ZnHfS3 (R-3c) by DFT-HSE06 -> computed E_gap 1.93 eV
HgPbF6 (R-3) by DD-RSH-CAM -> computed E_gap 5.74 eV
monoclinic Sc6Bi2SbS3 (C2/m), ε_[010] = +0.8%, uniaxial by DFT-HSE06 -> computed E_gap 0.00 eV
TiRh3 (Pm-3m), -3% uniaxial strain along [001] by DFT-HSE06 -> computed E_gap 0.00 eV; vs measured: unstrained TiRh3 (Pm-3m): band gap = 0 eV (a metal, no gap)
trigonal Ta2CO (P3m1) by DFT-PBEsol -> computed E_gap 0.00 eV
rhombohedral In3Ga2P2Sb3 (R3m) by B3PW91 (remark: doubtful: the run may have ended in a false, metastable or unconverged electronic or spin state) -> computed E_gap 0.43 eV
rhombohedral InTlSe2 (R3m) by TASK -> computed E_gap 0.00 eV; vs measured: InTlSe2 (I4/mcm): band gap = 1.1 eV
trigonal Ti2ZrS4Se2 (P3m1), same cell size and shape as Hf2ZrS4Se2 by HSE06+D3(BJ) -> computed E_gap 0.84 eV
InAlPAs (R3m), +2% biaxial strain in the (0001) plane by DFT-PBEsol -> computed E_gap 0.94 eV
BaCo2SbAs (I4mm) by DFT (LDA) -> computed E_gap 0.00 eV
cubic diamond (C), ε_[111] = -1.2%, uniaxial by SCC-DFTB (tight binding) -> computed E_gap 6.87 eV; vs measured: unstrained C (diamond, Fd-3m): band gap = 5.4 eV (0 K)
Be4Se3O (P-43m) by DFT-HSE06 -> computed E_gap 2.52 eV
monoclinic Cs2BaCd2Se4 (C2/m), +3.6% axial strain along [100] at fixed cross-section by DD-RSH-CAM -> computed E_gap 3.10 eV
rhombohedral MgSiO3 (R32) by mBJ -> computed E_gap 6.92 eV; vs measured: MgSiO3 (enstatite, Pbca): band gap = 8.8 eV (300 K, normal-incidence specular reflectance)
orthorhombic GeSi3 (Pmma) by DFT (LDA) -> computed E_gap 0.34 eV
coloradoite (HgTe), ε_[110] = -0.5%, uniaxial by DFT-PBEsol -> computed E_gap 0.00 eV; vs measured: unstrained HgTe (F-43m): band gap = 0.0 eV (300 K)